Simulation summary

Compound	Symmetry	Method	Cell volume per atom [Å3/atom]
Cs2Au2HfSe3S	P1	PET-OMAD-S (machine-learned potential)	29.0